At the binary-encounter-Bethe (BEB) theory on Hartree-Fock orbitals with an ωB97M-V threshold level, gaseous SiH2(OMe2) (name: (dimethyl ether)dihydridosilicon) (remark: not checked against measurements) shows a total electron-impact ionization cross section at 8 eV of 0.135 Å², a total electron-impact ionization cross section at 10 eV of 0.973 Å², a total electron-impact ionization cross section at 12 eV of 1.78 Å², a total electron-impact ionization cross section at 15 eV of 3.05 Å², a total electron-impact ionization cross section at 20 eV of 5.36 Å² and a total electron-impact ionization cross section at 30 eV of 8.82 Å².